Simulation summary

r²SCAN predicts that the $\mathrm{S_{Ge}}$–$\mathrm{O_{i}}$ center in germanium (at the measured lattice, charge +2, Cs symmetry, atom: the defect's O, with 2 Ge as neighbours) has a Ge-O-Ge angle of 132 °.